AM05 gives AlBN2 in P3m1 a calculated min. direct gap of 4.903 eV.